Calculated properties

rutile VO2 (P42/mnm), (110) surface, 12.8 Å film by vdW-DF2 (remark: doubtful: it includes the strain energy of another functional's geometry) -> γ$_{surf}$ 0.34 J/m²
YCuP (11$\bar{2}$0) (P$\bar{6}$m2), 5.8 Å film by r²SCAN -> mean nearest-neighbor separation 2.473 Å, slab thickness between the outermost nuclei 3.950 Å, shortest interatomic distance d$_{min}$ 2.258 Å
Zn$_{3}$TeS$_{2}$ (Cmc2$_{1}$) by GGA-PBEsol -> electron effective mass 0.14 m_e
ordered Mg$_{0.5}$Zn$_{0.5}$O (010) (Pmc2$_{1}$), 5.6 Å film by WC -> ionisation energy 5.33 eV
AlIn$_{8}$As$_{9}$ (Cm), middle pair by PET-OMAD-S (machine-learned potential) -> E$_{int}$ of the pair (< 0 for attraction) -0.041 eV
Co$_{2}$AlGe$_{2}$ (P$\bar{3}$m1) by PET-OMat-S (machine-learned potential) -> K$_{0}$ 141 GPa
double perovskite Ba2MgUO6, magnesium-site indium (In_{Mg}), 1 in 4 by GGA-PBEsol -> total spin moment m$_{s}$ of the cell 1 μB, maximum site-projected spin moment 0.278 μB
Hg3SSe2 (Cm), In substituting for Hg (next to 1 S and 3 Se), 1 in 18 by PET-MAD-S 1.6 (machine-learned potential) -> substitution energy E$_{sub}$ -1.29 eV
Pd$_{7}$InBi$_{2}$Te$_{2}$ (I4/mmm), neutral In antisite on the Te site, 24-atom cell by r²SCAN -> electronic density of states near the Fermi level (within about 0.4 eV) 0.378 states/eV per atom
Hf$_{5}$In$_{2}$ (100) (C2/m), 18.9 Å film by HSE06 (remark: doubtful: it includes the strain energy of another functional's geometry) -> γ$_{surf}$ 1.98 J/m²
RhIn2 (Fm-3m), (111) surface, 10.9 Å film by LDA (remark: doubtful) -> electronic density of states near the Fermi level (within about 0.2 eV) 0.507 states/eV per atom
Au5Zn2 (C2/c) by SevenNet-0 (machine-learned potential) -> formation energy from the elements -0.17 eV atom⁻¹
NaIrPb$_{2}$O$_{6}$ (R3), neutral interstitial H, 40-atom cell, from the pure elements by r²SCAN -> energy of formation -0.81 eV
Sc$_{2}$VO$_{5}$ (I$\bar{4}$), Nb-on-vanadium substitution (4-fold site), 1 in 5 by PBE0 -> computed E$_{LUMO}$ − E$_{HOMO}$ 1.167 eV, total spin moment m$_{s}$ of the cell 5 μB, maximum site-projected spin moment 1.026 μB
CsTcCl6 (R-3m), neutral Tc vacancy, 32-atom cell, from the pure elements by GGA-PBEsol -> energy of formation 8.03 eV
ZrTi6Sn4 (R-3m), neutral Sn vacancy (10-fold site), 33-atom cell by r²SCAN -> mean outward relaxation of the nearest neighbours around the defect -0.079 Å, largest displacement of a host atom 0.385 Å